| Formula | System | Functional | Remark | Result |
|---|---|---|---|---|
| 3C-SiC (space group F-43m) doped with 1.5×10²¹ cm⁻³ Al occupying 3.12% of the C sites | periodic dopants in charge state q = 0, undoped lattice parameters from r2SCAN, w/o SOC | HSE06 on r2SCAN geometries | not checked against measurements; the valence band edge is ill-defined | calculated mean energy of the second-lowest minority-spin impurity band in the gap (above the valence band edge) 1.62 eV; calculated bottom of the second-lowest minority-spin impurity band in the gap (above the valence band edge) 1.47 eV; calculated top of the second-lowest minority-spin impurity band in the gap (above the valence band edge) 1.76 eV; filling of the second-lowest minority-spin impurity band in the gap 50 %; share on Al of the second-lowest minority-spin impurity band in the gap 20 %; projected weight on the aluminum dopant's neighbours of the second-lowest minority-spin impurity band in the band gap 31 % |
| 3C-SiC (F-43m) with In on 1.56% of the C sites (7.6×10²⁰ cm⁻³) | periodic array of neutral dopants, at the undoped r2SCAN lattice, no spin-orbit coupling | DFT-r2SCAN | not checked against measurements | calculated mean energy of the second-lowest minority-spin impurity band in the gap (above the valence band edge) 1.74 eV; calculated bottom of the second-lowest minority-spin impurity band in the gap (above the valence band edge) 1.58 eV; calculated top of the second-lowest minority-spin impurity band in the gap (above the valence band edge) 1.92 eV; filling of the second-lowest minority-spin impurity band in the gap 51 %; share on In of the second-lowest minority-spin impurity band in the gap 31 %; projected weight on the indium dopant's neighbours of the second-lowest minority-spin impurity band in the band gap 25 % |
| 4H polytype of SiC (P6₃mc) with aluminum substituted for 2.08% of its carbon atoms (1.0×10²¹ dopants per cm³) | dopants: neutral and periodic, site: hexagonal, neighbors: 4 Si, lattice: undoped r2SCAN, site symmetry: 3m, SOC: off | LAK on r2SCAN geometries | not checked against measurements; another form is close in energy, and other methods may prefer it; the valence band edge is ill-defined | calculated mean energy of the second-lowest minority-spin impurity band in the gap (above the valence band edge) 1.33 eV; calculated bottom of the second-lowest minority-spin impurity band in the gap (above the valence band edge) 1.24 eV; calculated top of the second-lowest minority-spin impurity band in the gap (above the valence band edge) 1.40 eV; filling of the second-lowest minority-spin impurity band in the gap 50 %; share on Al of the second-lowest minority-spin impurity band in the gap 21 %; projected weight on the aluminum dopant's neighbours of the second-lowest minority-spin impurity band in the band gap 32 % |
| 3C-SiC (space group F-43m) with 1.56% of the C atoms replaced by Al (7.6×10²⁰ cm⁻³) | periodic dopants in charge state q = 0, undoped lattice parameters from r2SCAN, w/o SOC | LAK on r2SCAN geometries | not checked against measurements | calculated mean energy of the second-lowest minority-spin impurity band in the gap (above the valence band edge) 1.51 eV; calculated bottom of the second-lowest minority-spin impurity band in the gap (above the valence band edge) 1.39 eV; calculated top of the second-lowest minority-spin impurity band in the gap (above the valence band edge) 1.65 eV; filling of the second-lowest minority-spin impurity band in the gap 52 %; share on Al of the second-lowest minority-spin impurity band in the gap 20 %; projected weight on the aluminum dopant's neighbours of the second-lowest minority-spin impurity band in the band gap 31 % |